Calculated properties

Ti2CuAl (P4/mmm, #123) by DFT (PBEsol) => Debye temperature from elastic constants 474.0 K
CdZn3Se4 (Cm, #8) by DFT (PBEsol) => Debye temperature from elastic constants 240.1 K
rutile GeO2 (P42/mnm), at 4 GPa by DFT (PBEsol) => Debye temperature from elastic constants 738.9 K [experimental value: GeO2 (tetragonal, P42/mnm) at ambient pressure: Debye temperature 870 K]
NbMo2 (I4/mmm, #139) by DFT (PBEsol) => Debye temperature from elastic constants 432.1 K
NiCuAl2 (P4/mmm, #123) by DFT (PBEsol) => Debye temperature from elastic constants 490.6 K
InB2P2As (P3m1, #156) by DFT (PBEsol) => Debye temperature from elastic constants 392.9 K
KScTe2 (R-3m, #166) by DFT-LDA => Debye temperature from elastic constants 234.7 K
LaAuGa (P6_3/mmc, #194) by r2SCAN+D3(BJ)-ATM => Debye temperature from elastic constants 234.1 K
InAl2N3 (P3m1, #156) by DFT (PBEsol) => Debye temperature from elastic constants 607.1 K
TaIrNiAl (P4mm, #99) by r2SCAN meta-GGA => Debye temperature from elastic constants 397.6 K
Cs3KF4 (Pm-3m, #221) by DFT (PBEsol) => Debye temperature from elastic constants 189.7 K
CsCl-type RuTi by PW91 => Debye temperature from elastic constants 480.9 K